DFT results

ScRuFe₂O₆ (No. 146) / PBEsol / D(E) averaged from about 0.2 eV below to about 0.2 eV above E_F 0.385 states/eV per atom / spin polarisation in the vicinity of the Fermi level -80.24 % / maximum atom-resolved spin moment 3.615 μB
Fe₄PtNi₃ (No. 123) / r2SCAN / D(E) averaged from about 0.2 eV below to about 0.2 eV above E_F 0.584 states/eV per atom / spin polarisation in the vicinity of the Fermi level -48.89 % / maximum atom-resolved spin moment 2.925 μB